Calculated properties

compound, symmetry, method, result
LuGeTe3, "P-31m, No. 162", r2SCAN+rVV10, effective mass of electrons in the (001) plane 0.36 m_0; electron effective mass along the c axis 2.2 m_0
Gd2(CN2)NCl, "Cmmm, No. 65", r2SCAN meta-GGA, E_form -1.54 eV per atom
Pd2Al5, "C2/c, No. 15", r2SCAN meta-GGA, single-crystal elastic constant C46 12.8 GPa
YbMnSi, Pnma, r2SCAN meta-GGA, average Bader volume of Yb 16.3 Å3; average Bader volume of Mn 15.7 Å3; average Bader volume of Si 25.4 Å3
(C2H10N2)Br2, "C2/m, No. 12", r2SCAN+rVV10, occupation n_4p per Br atom 5.7; DOS-weighted average of E − E_VBM over occupied Br 4p states -0.42 eV
Fr2LiMoF6, "Fm-3m, No. 225", HSE06 hybrid DFT, computed band gap 4.51 eV
Yb-211 (BaYb2CuO5), -, r2SCAN meta-GGA, energy above the convex hull 0.0 meV/atom; atomisation energy per atom 5.45 eV per atom; mass density 8.74 g/cm3; ΔEf with SOC -2.787 eV per atom
double perovskite Sr2ScReO6, -, r2SCAN meta-GGA, volume 12.8 Å³/atom
SrCaAuAl, "Amm2, No. 38", r2SCAN meta-GGA, volume 29.3 Å³/atom
KCrSnS4, Pm, r2SCAN shifted to the HSE06 gap, computed energy difference ΔE (absorption onset minus band gap) 0.61 eV; direct absorption edge (α = 10 μm⁻¹) 3.06 eV; direct absorption coefficient at 589 nm 0.00 per μm; ideal PCE at 0.5 μm absorber thickness (direct transitions only) 7.9 %
Cu3Zn13, "Amm2, No. 38", r2SCAN meta-GGA, computed band gap 0.00 eV
TlCdPuCl6, "P-31c, No. 163", r2SCAN+rVV10 shifted to the HSE06 gap, direct absorption edge (α = 1 μm⁻¹) 3.98 eV; computed energy difference ΔE (absorption onset minus band gap) 0.37 eV; direct absorption edge (α = 10 μm⁻¹) 5.67 eV; direct absorption coefficient at 589 nm 0.00 per μm; ideal PCE at 0.5 μm absorber thickness (direct transitions only) 0.1 %